Computed values

compound, space group, functional, result
rhombohedral LiMg4PdAu2, R-3m, r2SCAN meta-GGA, Im ε_inter at ħω = 3 eV 8.1; Im ε_inter at ħω = 5 eV 4.2
La5P4O, I4, r²SCAN+rVV10, Im ε_inter at ħω = 3 eV 5.9; Im ε_inter at ħω = 5 eV 6.9
tetragonal Mg12RhIn3, P4/mmm, r2SCAN meta-GGA, Im ε_inter at ħω = 0.5 eV 111; Im ε_inter at ħω = 0.75 eV 54; Im ε_inter at ħω = 1 eV 47; Im ε_inter at ħω = 1.25 eV 41; Im ε_inter at ħω = 1.5 eV 33; Im ε_inter at ħω = 2 eV 16
hexagonal Mn4GaAlC2, P-6m2, r2SCAN meta-GGA, Im ε_inter at ħω = 3 eV 16; Im ε_inter at ħω = 5 eV 14
tetragonal La2MgAg3Ga4, P-4m2, r2SCAN meta-GGA, Im ε_inter at ħω = 3 eV 11; Im ε_inter at ħω = 5 eV 6.9
monoclinic La2Ru2Zn3, C2/m, r2SCAN meta-GGA, Im ε_inter at ħω = 0.5 eV 66; Im ε_inter at ħω = 0.75 eV 44; Im ε_inter at ħω = 1 eV 33; Im ε_inter at ħω = 1.25 eV 29; Im ε_inter at ħω = 1.5 eV 25; Im ε_inter at ħω = 2 eV 20
orthorhombic La4Pt3Sn, Pmm2, r2SCAN meta-GGA, Im ε_inter at ħω = 0.5 eV 42; Im ε_inter at ħω = 0.75 eV 31; Im ε_inter at ħω = 1 eV 28; Im ε_inter at ħω = 1.25 eV 26; Im ε_inter at ħω = 1.5 eV 22; Im ε_inter at ħω = 2 eV 14
monoclinic Ca2Sn2As3, C2/m, r²SCAN+rVV10, Im ε_inter at ħω = 3 eV 14; Im ε_inter at ħω = 5 eV 7.8
orthorhombic ordered Mg1.5Zn0.5In, Ibam, r2SCAN meta-GGA, Im ε_inter at ħω = 3 eV 9.3; Im ε_inter at ħω = 5 eV 1.7
monoclinic Ca4PdPt, C2/c, r2SCAN meta-GGA, Im ε_inter at ħω = 0.5 eV 68; Im ε_inter at ħω = 0.75 eV 53; Im ε_inter at ħω = 1 eV 36; Im ε_inter at ħω = 1.25 eV 25; Im ε_inter at ħω = 1.5 eV 18; Im ε_inter at ħω = 2 eV 8.4
rhombohedral Sr3Rh7Ga2, R-3m, r2SCAN meta-GGA, Im ε_inter at ħω = 0.5 eV 74; Im ε_inter at ħω = 0.75 eV 58; Im ε_inter at ħω = 1 eV 66; Im ε_inter at ħω = 1.25 eV 49; Im ε_inter at ħω = 1.5 eV 34; Im ε_inter at ħω = 2 eV 21
orthorhombic Sr3Au2Ga9, Immm, r2SCAN meta-GGA, Im ε_inter at ħω = 0.5 eV 59; Im ε_inter at ħω = 0.75 eV 66; Im ε_inter at ħω = 1 eV 52; Im ε_inter at ħω = 1.25 eV 36; Im ε_inter at ħω = 1.5 eV 28; Im ε_inter at ħω = 2 eV 25
tetragonal TiRhPtGa, I-4m2, r2SCAN meta-GGA, Im ε_inter at ħω = 0.5 eV 44; Im ε_inter at ħω = 0.75 eV 35; Im ε_inter at ħω = 1 eV 29; Im ε_inter at ħω = 1.25 eV 25; Im ε_inter at ħω = 1.5 eV 21; Im ε_inter at ħω = 2 eV 24
orthorhombic Zr2Mn2In, Cmmm, r2SCAN meta-GGA, Im ε_inter at ħω = 3 eV 14; Im ε_inter at ħω = 5 eV 7.9
tetragonal NbPt6Al, P4/mmm, r2SCAN meta-GGA, Im ε_inter at ħω = 3 eV 26; Im ε_inter at ħω = 5 eV 7.6
Sr3Pd4Zn4, I-43m, r2SCAN meta-GGA, Im ε_inter at ħω = 0.5 eV 88; Im ε_inter at ħω = 0.75 eV 40; Im ε_inter at ħω = 1 eV 21; Im ε_inter at ħω = 1.25 eV 35; Im ε_inter at ħω = 1.5 eV 19; Im ε_inter at ħω = 2 eV 9.0